r2SCAN+rVV10 predicts that the etch step (*Si)2(*SiH)Si(NH2) + H2O(g) + H2O(g) → (*Si)2Si(NH2)(OH) + *SiH2 + H2O(g) (H2O breaking the Si-Si dimer bond, with a second H2O as the proton's relay) on (100) face of silicon in the 2×1 reconstruction, with each dimer passivated by one NH<sub>2</sub> and one H and NH<sub>2</sub> confined to one side of the row (in-plane cell area of 1.18 nm²) (remark: the saddle may be that of another motion; so low a frequency is only rough) has a lower bound on the transition state's imaginary frequency of 143 cm-1.

r2SCAN+rVV10 gives the reaction O-SiHCl2* + NH3 → O-SiCl2(NH2)* + H2 (co-reactant's ligand exchange; following O-H* + SiHCl3 → O-SiHCl2* + HCl; the grafted Si is bonded to one O of the surface) on α-cristobalite SiO<sub>2</sub>(101) with a single-silanol surface concentration of 4.9 × 10¹⁴ cm⁻² (simulation cell of area 1.63 nm²) a lower bound on the transition state's imaginary frequency of 733 cm-1.